Calculated properties

Fe2IrB2 in P4/mbm, no. 127 was studied in DFT (r2SCAN), where its shear modulus of elasticity equals 127 GPa and its Young's modulus (Y) equals 322 GPa.
Within DFT (r2SCAN), Mg2ScNbO6 in R3 is found to have a shear modulus of elasticity of 82 GPa and a Young's modulus (Y) of 210 GPa.